First-principles data

Q: What does r2SCAN give for Ni$_3$Au$_2$AgSb$_2$ (Amm2, no. 38)?
A: The volume is 17 Å³ per atom.

Q: What does SevenNet-0 (machine-learned potential) give for CsScTe$_2$ (P6$_3$/mmc, no. 194) (in the unit cell of RbScTe$_2$)?
A: The elastic constant C44 is 16.36 GPa, the Poisson's ratio (Hill average) is 0.319, the longitudinal speed of sound in a polycrystal is 3.193 km/s, the transverse speed of sound in a polycrystal is 1.645 km/s and the elastic Debye temperature is 167.5 K.

Q: What does r2SCAN give for MgCd$_2$Hg$_2$Se$_5$ (I$\bar{4}$m2, no. 119) (+1.6% equibiaxial strain in (001))?
A: The volume is 29 Å³ per atom.

Q: What does HSE06 give for SrCaCu4O4 (I-4m2) (+2.25% shear strain between [100] and [001])?
A: The mean distance to the nearest neighbour is 1.949 Å.

As measured, Ar (Fm-3m) has a band gap of 14.2 eV (fcc).
Q: What does DD-r2SCANH give for fcc Ar (Fm$\bar{3}$m, no. 225)?
A: The calculated band gap is 14.4 eV.

Task: estimate the PBEsol result for Al8Te3Se (Amm2).
Answer: density of states within about 0.4 eV of the Fermi level 0.334 states/eV per atom

Q: What does PET-OMAD-S (machine-learned potential) give for Hf$_3$TiBi$_2$As$_2$ (P3m1, no. 156)?
A: The formation energy is -0.7 eV per atom.

Q: What does r2SCAN give for Sn3Ge2SiN8 (R3m)?
A: The hole mass (harmonic mean over directions) is 0.660 m_e.

Task: estimate the MACE-MPA-0 (machine-learned potential) result for ZrCrNb$_2$C$_4$ (C2/m, no. 12).
Answer: bulk modulus 265 GPa

Task: estimate the MS-PBEl result for TaSiGe (P3$_1$12, no. 151).
Answer: density of states within about 0.2 eV of the Fermi level 0.347 states/eV per atom

Task: estimate the rev-vdW-DF2 result for GaIn$_3$As$_2$Sb$_2$ (Pm, no. 6).
Answer: calculated band gap 0.0 eV

Q: What does PBEsol give for Mg$_2$GdLi (I4/mmm, no. 139) (in the unit cell of Mg$_2$GdAg)?
A: The net magnetic moment is 0.0 μB per atom.

Task: estimate the PET-OMat-S (machine-learned potential) result for Ag3ZrSe4 (Fmm2).
Answer: volume 28 Å³ per atom

Q: What does LDA give for PdNi$_2$Si$_6$ (I4/mmm, no. 139) (remark: doubtful: it includes the strain energy of another functional's geometry)?
A: The formation energy is -0.4 eV per atom.

Task: estimate the r2SCAN result for LiNbRhAl (F$\bar{4}$3m, no. 216).
Answer: volume 14 Å³ per atom

Q: What does vdW-DF-cx give for AgIn$_5$ (Cmmm, no. 65)?
A: The calculated band gap is 0.0 eV.